{"formula": "RhSi", "sg": "Pnma", "case": "I migration by the interstitial mechanism, at rest I takes a site of Si and pushes that atom out, at the highest saddle for diffusion within the (100) plane, I next to 4 Rh and 6 Si, host Si/Rh displaced off the lattice sites", "xc": "r²SCAN", "lower vibrational energy ħω of I perpendicular to the migration path (host atoms fixed) [meV]": 16, "upper local-mode energy ħω_⊥ of iodine transverse to the path (frozen host) [meV]": 29}
{"formula": "Al3 Ni2", "sg": "P-3m1", "case": "V_Al–I complex, lowest-energy Al site, I coordinated by 5 Ni and 6 Al", "xc": "r²SCAN", "energy quantum of the softest of the three localised iodine vibrations with the host held fixed [meV]": 16, "intermediate ħω of the three localized I modes in a rigid host lattice [meV]": 16, "vibrational quantum hν of I in a rigid host (stiffest of three modes) [meV]": 21}